Task: estimate the r²SCAN molecular dynamics result for one impact of a neutral 5 eV Cl atom on F-passivated 2×1 Si(100) surface with each dimer atom capped by a single F (normal incidence, aimed 0.1 Å from the highest Si atom, on a line passing 0.59 Å from an F 1.5 Å above the top and 0.10 Å from an Si at the top, slab at 0 K, depths below the host's highest atom, negative above it) (remark: one trajectory, not a mean).
Answer: substrate kinetic energy E_k at 90.1 fs 2.82 eV, substrate kinetic energy E_k at 118 fs 3.58 eV, substrate kinetic energy E_k at 197.8 fs 2.31 eV, substrate kinetic energy E_k at 239.4 fs 3.41 eV, substrate kinetic energy E_k at 279.4 fs 3.98 eV and substrate kinetic energy E_k at 360.5 fs 3.06 eV